Simulation summary

1. single Ag atom adsorbed on clean InAs(110): r2SCAN+rVV10 shortest adatom–As bond length at the global-minimum site 2.78 angstrom, perpendicular height over the clean surface's highest atom, in the most favorable site 0.46 angstrom, net atomic charge from Bader analysis at the most stable site 0.09 e, abs(μ_spin) on the adatom (Hirshfeld, lowest site) 0.26 Bohr magnetons